transition-state theory on optB88-vdW//r²SCAN+rVV10 run on clean (110) surface of tungsten, reaction WOCl4 → WOCl3* + Cl* at a full inhibitor layer of butanethiol (bound by BuSH → C4H9S* + ½ H2; 6.1 per nm²), A = 1.48 nm², P = 10 Pa (remark: not checked against measurements; from a constrained structure, not a true saddle; the inhibitors move aside, over an unknown barrier; the top may be a constrained point on the way into the layer; the top of the way in, as none of the reaction's own was located; with estimated vibrations) finished: log10 of the reverse rate constant in s⁻¹ at 400 °C = -5.8, lg of the reactive collision probability at the surface at 400 °C = -25.5
ωB97M-V//r²SCAN+rVV10 run on amorphous Al₂O₃ with 7.2 OH/nm², reaction O-H* + GaCl3 → O-GaCl2* + HCl at a full inhibitor layer of aniline (bound by aniline + OH* → C6H6N* + H2O; 4.5 per nm²), less one molecule per cell,, supercell area of 1.11 nm² (remark: not checked against measurements; one patch of a glass that a learned potential made; the slab has a lower form) finished: ETS relative to the separated reactants = -0.45 eV, Ea from the adsorbed state = 0.83 eV, change in transition-state energy on inhibition, inhibited minus uninhibited, most favourable site on each surface = 0.46 eV, energy of the adsorbed products relative to the separated reactants = -0.81 eV, ΔE_rxn (separated reactants → separated products) = -0.45 eV
transition-state theory on optB88-vdW//r²SCAN+rVV10 run on bare Cu(111), AlCl3 adsorbed on a full inhibitor layer of aniline (bound by aniline → C6H6N* + ½ H2; 5.4 per nm²), less one molecule per cell,, 1.48 nm² cell (remark: not checked against measurements; it binds more strongly between the inhibitors; rates may be too high at low temperature; with estimated vibrations) finished: Arrhenius activation energy Ea,des for desorption of the intact molecule, T = 250 °C = 0.97 eV, lg(k_des/s⁻¹), molecular desorption, T = 150 °C = 4.9, lg(k_des/s⁻¹), molecular desorption, T = 250 °C = 7.1, lg(k_des/s⁻¹), molecular desorption, T = 350 °C = 8.6
transition-state theory on optB88-vdW//r²SCAN+rVV10 run on bare Ru(0001), reaction RuO4 → RuO3* + O* at a full inhibitor layer of acetic acid (bound by AcOH → C2H3O2* + ½ H2; 7.6 per nm²), 1.57 nm² cell, gas at 10 Pa (remark: not checked against measurements; each molecule is taken to wait as the bound ion; from a constrained structure, not a true saddle; the adsorbed precursor is ionized, so this holds only at about one per cell; the inhibitors move aside, over an unknown barrier; the top may be a constrained point on the way into the layer; with estimated vibrations) finished: log10 of the rate constant from the adsorbed state in s⁻¹ at 250 °C = -2.4
ωB97M-V//r²SCAN+rVV10 run on amorphous HfO2 with 6.7 OH per nm², reaction O-H* + HfCp(OMe)3 → O-Hf(C5H5)(OMe)2* + MeOH (HfCp(OMe)3 = (cyclopentadienyl)trimethoxohafnium) at a full inhibitor layer of butanethiol (bound by BuSH + OH* → C4H9S* + H2O; 3.3 per nm²), 1.19 nm² cell (remark: not checked against measurements; a surface atom is drawn up, over an unknown barrier; an unconfirmed saddle; one patch of a glass that a learned potential made) finished: ETS relative to the separated reactants = 0.33 eV, Ea from the adsorbed state = 1.16 eV, change in transition-state energy on inhibition, inhibited minus uninhibited, most favourable site on each surface = 2.38 eV
r²SCAN+rVV10 run on amorphous WO3 with 4.1 OH per nm² (a model of tungsten's native oxide), carrying the product of O-H* + Ru(tmm)(CO)3 → O-Ru(CO)3(tmm·H)*, reaction Ru(CO)3(tmm·H)* + H2 → RuH(CO)3(tmm·H)* + H* (with that H on an atom that held the fragment), supercell area of 1.46 nm² (remark: not checked against measurements; a product has no bond to the surface, and might desorb; one patch of a glass that a learned potential made; other bonds change too) finished: annealed-surface reaction energy, separated reactants to adsorbed products = -0.20 eV
optB88-vdW//r²SCAN+rVV10 run on amorphous SiO₂ with a methylated surface, used as a model of SiOCH, having 2.8 Si-CH₃ and 1.4 OH per square nanometer, reaction O-[C3H9Si]* + Si(OH)(OtBu)3 → O-Si(OtBu)3* + [C3H9Si]OH (Si(OH)(OtBu)3 = tris(tert-butoxy)(hydroxy)silane) at a full inhibitor layer of (dimethylamino)trimethylsilane (bound by SiMe3(NMe2) + H* → SiC3H9* + C2H7N; 0.7 per nm²), supercell area of 1.45 nm² (remark: not checked against measurements; one patch of a glass that a learned potential made; the slab may have a lower form) finished: energy of the adsorbed products relative to the separated reactants = -1.19 eV, ΔE_rxn (separated reactants → separated products) = -0.45 eV
optB88-vdW//r²SCAN+rVV10 run on clean TiN(100) surface, reaction CCTBA → Co2(CO)5(C6H10)* + CO* (CCTBA = dicobalt hexacarbonyl tert-butylacetylene) at a full inhibitor layer of butanethiol (bound by BuSH → C4H9S* + ½ H2; 5.6 per nm²), supercell area of 1.78 nm² (remark: not checked against measurements; from a constrained structure, not a true saddle; its electronic state is in doubt; the reference layer relaxed to a lower form) finished: Ea from the adsorbed state = 6.65 eV